Computed values

SiP (No. 164) by r2SCAN+D3(BJ) => lattice constant a 3.524 Å, lattice constant c 7.608 Å
La2ZnTiO6 (P21/c), (010) surface, 11.2 Å film by HSE => surface energy 1.02 J/m2
Sn2CaRb2Se4 (No. 12) by mBEEF (remark: doubtful: it includes the strain energy of another functional's geometry) => formation energy -1.15 eV/atom
RuCaBa2O6 (No. 225), (110) surface, 11.7 Å film by GGA-PBEsol (remark: not the ground state) => density of states within about 0.2 eV of the Fermi level 0.350 states/eV per atom, spin polarisation near the Fermi level 86.62 %, largest spin moment on one atom 1.310 μB
La2AuGe (P21/m) by HISS => density of states within about 0.4 eV of the Fermi level 0.746 states/eV per atom
cubic perovskite SrSiO3, Se_O center, 1 in 24 by SevenNet-0 (machine-learned potential) => substitution energy 5.49 eV
CaSiF6 (No. 225), neutral V_Ca center, 32-atom cell, from the pure elements by LDA (remark: doubtful: it includes the strain energy of another functional's geometry) => formation energy 15.11 eV
Y6RuGa2 (P-62m), (10-10) surface, 13.4 Å film by GGA-PBEsol => calculated band gap 0.00 eV
Al2Cu3Ag (No. 156) by r²SCAN => volume 13.7 Å³/atom
In6N5As (No. 8), neutral V_In center (site 1 of 4), 36-atom cell, from the pure elements by HSE (remark: doubtful: it includes the strain energy of another functional's geometry) => formation energy 2.90 eV
Bi2In2Sr2As (No. 12), Si_Bi center, 1 in 8 by GGA-PBEsol => density of states within about 0.4 eV of the Fermi level 0.326 states/eV per atom
ZrNb3C2N2 (P4/mmm), (110) surface, 6.7 Å film by r²SCAN (remark: doubtful) => density of states within about 0.2 eV of the Fermi level 0.375 states/eV per atom